Ba2ZnGe2O7 [P-421m], F on O's site, site 8f at 0.08 0.18 0.81 | hybrid DFT (HSE06) | (+/−) CTL above the VBM 3.57 eV | (+/−) CTL below the CBM 1.47 eV
Mg4SnSe6 [Cc], Sb on Sn's site | hybrid DFT (HSE06) (remark: further charges may be stable) | (+/−) CTL above the VBM 1.88 eV | (+/−) CTL below the CBM 0.80 eV
Cu2Se3Ti [C2/m], nitrogen-for-selenium substitution (NSe), on the 4i (0.09, 0, 0.84) site | r2SCAN with HSE06 band edges | (0/−) CTL above the VBM 0.03 eV | (0/−) CTL below the CBM 0.81 eV
high-temperature yttrium borohydride, magnesium-for-yttrium substitution (MgY) | DD-RSH-CAM | (+/−) CTL above the VBM 4.75 eV | (+/−) CTL below the CBM 3.41 eV
palladium(II) selenide [P42/mbc], nitrogen-for-selenium substitution (NSe), Wyckoff site 8g, x = 0.4, y = 0.9, z = 0.25 | hybrid DFT (HSE06) | (+/0) CTL above the VBM 0.23 eV | (+/0) CTL below the CBM 0.68 eV | (0/−) CTL above the VBM 0.48 eV | (0/−) CTL below the CBM 0.44 eV
B20 GeRu, germanium vacancy (VGe) | r2SCAN with HSE06 band edges | (0/−) CTL above the VBM 0.25 eV | (0/−) CTL below the CBM 0.36 eV | (−/2−) CTL above the VBM 0.42 eV | (−/2−) CTL below the CBM 0.19 eV
HfZrO4 [Pc], Sr on Hf's site next to Y on Zr's site, an ordered alloy | DFT (r2SCAN) | (−/3−) CTL above the VBM 0.53 eV
MgO4Zn3 [Cm], zinc self-interstitial (Zn_i) | r2SCAN with HSE06 band edges (remark: further charges may be stable) | (2+/+) CTL above the VBM 2.85 eV | (2+/+) CTL below the CBM 0.22 eV | (+/0) CTL above the VBM 3.02 eV | (+/0) CTL below the CBM 0.05 eV